Calculated properties

Task: estimate the rev-vdW-DF2//r²SCAN+rVV10 result for the reaction [C4H7O2]* + Hf(NMe2)4 → NMe2* + [C4H7O2]Hf(NMe2)3* (Hf(NMe2)4 = tetrakis(dimethylamido)hafnium) at a full inhibitor layer of butanoic acid (bound by nPrCOOH + OH* → C4H7O2* + H2O; 5.0 per nm²), less one molecule per cell, on a-HfO2 with an OH site density of 6.7 sites/nm² (simulation cell cross-section 1.19 nm²) (remark: not checked against measurements; one patch of a glass that a learned potential made).
Answer: reaction energy (from the separated reactants to the adsorbed products) 2.13 eV

Q: What does r²SCAN+rVV10 give for (cyclopentadienyl)tris(dimethylamido)hafnium adsorbed on a full inhibitor layer of ethanethiol (bound by EtSH → C2H5S* + ½ H2; 6.1 per nm²) on bare W(110) slab (simulation cell cross-section 1.48 nm²)?
A: The shortest distance from the molecule's H to an inhibitor's H is 2.18 Å and the height of the precursor's Hf above the undisturbed layer's top heavy atom is 4.0 Å.

Task: estimate the rev-vdW-DF2//r²SCAN+rVV10 result for the reaction Si-H* + Ru(dmbd)(CO)3 → Si-Ru(CO)3(dmbd·H)* (Ru(dmbd)(CO)3 = tricarbonyl(2,3-dimethylbutadiene)ruthenium) on H–Si(110) (every top-layer Si singly H-terminated) (simulation cell cross-section 1.25 nm²) (remark: r2SCAN+rVV10 missed its lab check on barriers).
Answer: activation barrier (from the adsorbed state) 1.50 eV and transition-state energy (relative to the separated reactants) 1.06 eV

Q: What does transition-state theory on r²SCAN+rVV10 give for the reaction [C6H6N]* + Ir(MeCp)(chd) → MeCp* + [C6H6N]Ir(chd) (Ir(MeCp)(chd) = (1,3-cyclohexadiene)(methylcyclopentadienyl)iridium) at a full inhibitor layer of aniline (bound by aniline → C6H6N* + ½ H2; 5.4 per nm²), less one molecule per cell, on bare Cu(111) slab (surface cell area 1.48 nm², p = 10 Pa) (remark: not checked against measurements; with estimated vibrations)?
A: The Arrhenius activation energy of desorption of the gaseous product (250 °C) is 1.32 eV, the log10 of the prefactor of desorption of the gaseous product in s⁻¹ (250 °C) is 16.9 and the log10 of the rate constant of desorption of the gaseous product in s⁻¹ (250 °C) is 4.2.

Task: estimate the rev-vdW-DF2//r²SCAN+rVV10 result for tricarbonyl(trimethylenemethane)ruthenium adsorbed on a full inhibitor layer of aniline (bound by aniline → aniline*; 0.9 per nm²) on amorphous Al2O3 with 7.2 × 10¹⁴ F atoms/cm² (simulation cell cross-section 1.11 nm²) (remark: not checked against measurements; one patch of a glass that a learned potential made; the slab has a lower form).
Answer: molecular adsorption energy (negative if bound) -0.55 eV

Q: What does transition-state theory on optB88-vdW//r²SCAN+rVV10 give for the reaction MoCl5 → MoCl5* (between the inhibitors) at a full inhibitor layer of ethanol (bound by EtOH → C2H5O* + ½ H2; 5.4 per nm²) on bare Co(0001) (1.47 nm² cell, gas at 10 Pa) (remark: not checked against measurements; from a constrained structure, not a true saddle; its electronic state is in doubt; the inhibitors move aside, over an unknown barrier; the top may be a constrained point on the way into the layer; with estimated vibrations)?
A: The log10 of the reverse rate constant in s⁻¹ (400 °C) is 12.2.

Q: What does r²SCAN+rVV10 give for the reaction [C6H6N]* + HfCl4 → Cl* + [C6H6N]HfCl3* at a full inhibitor layer of aniline (bound by aniline → C6H6N* + ½ H2; 3.9 per nm²), less one molecule per cell, on Mo(110) + (2×1)-O(3-fold hollow) at θ = 1/2 (simulation cell cross-section 1.82 nm²) (remark: not checked against measurements; the top may be a constrained point on the way into the layer)?
A: The transition-state energy (relative to the separated reactants) is -0.02 eV.

Q: What does transition-state theory on optB88-vdW//r²SCAN+rVV10 give for the reaction MoCl5 → MoCl4* + Cl* on hydroxylated hexagonal La2O3(0001), with 10.0 OH per nm² (1.20 nm² cell, gas at 10 Pa) (remark: r2SCAN+rVV10 missed its lab check on sticking probabilities; a higher saddle may lie on the way; a lower path may exist; includes a rearrangement of the surface; other bonds change too; the slab has a lower form; the surface has many forms, and lower ones may exist)?
A: The Arrhenius activation energy of the reaction from the adsorbed state (250 °C) is 0.32 eV, the log10 of the rate constant of the reaction from the adsorbed state in s⁻¹ (250 °C) is 10.2 and the log10 of the forward rate per site in s⁻¹, ignoring the reverse reaction (250 °C) is 4.1.

Task: estimate the transition-state theory on r²SCAN+rVV10 result for (ethylcyclopentadienyl)(pyrrolyl)ruthenium adsorbed on clean distorted cubic-phase TaN(100) (simulation cell cross-section 1.54 nm²) (remark: not checked against measurements; a structure isn't fully relaxed; the adsorbed molecule has a nearly broken bond; the ideal slab's distortion is peculiar to this cell).
Answer: Arrhenius activation energy of molecular desorption (250 °C) 3.20 eV, log10 of the prefactor of molecular desorption in s⁻¹ (250 °C) 18.1, log10 of the rate constant of molecular desorption in s⁻¹ (150 °C) -20.1, log10 of the rate constant of molecular desorption in s⁻¹ (250 °C) -12.7, log10 of the rate constant of molecular desorption in s⁻¹ (350 °C) -7.8 and log10 of the rate constant of molecular desorption in s⁻¹ (450 °C) -4.3

Task: estimate the HSE06-D3(BJ)//r²SCAN+rVV10 result for dicarbonyl(cyclopentadienyl)cobalt adsorbed on a full inhibitor layer of bis(dimethylamino)dimethylsilane (bound by SiMe2(NMe2)2 + H* → SiC4H12N* + C2H7N; 2.1 per nm²), less one molecule per cell, on a-SiO2 with an OH site density of 4.1 sites/nm² (simulation cell cross-section 1.45 nm²) (remark: not checked against measurements; one patch of a glass that a learned potential made; the reference layer relaxed to a lower form; the slab has a lower form).
Answer: molecular adsorption energy (negative if bound) -0.69 eV

Task: estimate the transition-state theory on r²SCAN+rVV10 result for the reaction [C2F3O2]* + HfCl4 → Cl* + [C2F3O2]HfCl3* at a full inhibitor layer of CF3COOH (bound by CF3COOH → C2O2F3* + ½ H2; 6.3 per nm²) on bare Ru(0001) slab (surface cell area 1.57 nm², p = 10 Pa) (remark: not checked against measurements; from a constrained structure, not a true saddle; the top may be a constrained point on the way into the layer; with estimated vibrations).
Answer: Arrhenius activation energy of the reaction from the adsorbed state (250 °C) 1.89 eV, log10 of the prefactor of the reaction from the adsorbed state in s⁻¹ (250 °C) 12.4, log10 of the rate constant of the reaction from the adsorbed state in s⁻¹ (250 °C) -5.8, log10 of the reverse rate constant in s⁻¹ (250 °C) -9.7 and log10 of the reaction probability per collision (250 °C) -20.0

Q: What does transition-state theory on r²SCAN+rVV10 give for the reaction MoO2(acac)* + H2 → (MoO2(acac)·H2)* (with its H-H bond parted) on amorphous WO3 with 4.1 OH per nm² (a model of tungsten's native oxide), carrying the product of MoO2(acac)2 → MoO2(acac)* + acac* (surface cell area 1.46 nm², p = 10 Pa) (remark: not checked against measurements; a spin crossing wasn't calculated; one patch of a glass that a learned potential made; the path was followed in a higher electronic state; the precursor's own reaction is doubtful; with estimated vibrations)?
A: The log10 of the prefactor of the reaction from the adsorbed state in s⁻¹ (250 °C) is 10.2 and the log10 of the rate constant of the reaction from the adsorbed state in s⁻¹ (250 °C) is -5.4.